1. AgO$_{2}$Sr (C2/m, No. 12), +2.4% uniaxial strain along [001], other dimensions held: SOGGA11-X calculated minimum vertical band gap 3.427 eV